First-principles data

With ωB97X-D3(BJ), we obtain for the gas-phase oxidative addition Mo(CH2CHCHCH2)2 + SiH4 → MoH(CH2CHCHCH2)2(SiH3) a transition-state entropy at 298 K and 1 bar (relative to the separated reactants, triplet path) of -145.2 J/(mol K) and a zero-point contribution to the transition-state enthalpy (relative to the separated reactants, triplet path) of 7.3 kJ/mol.